Computed values

## MgO, magnesium vacancy, charge 0, spin 1, about D4h symmetry, nucleus: Mg with 6 O at 2.04 to 2.14 Å, 2.14 Å from the atom with the most spin, mean of 8 alike
DD-PBE0 on HSE06 geometries results
remark: HSE06, which gave the structure, may spread the hole too far; the isotropic part lacks core polarization
²⁵Mg Fermi contact term a_iso: 1.07 MHz
anisotropic ²⁵Mg hyperfine coupling constant b (A∥ = a + 2b): -0.12 MHz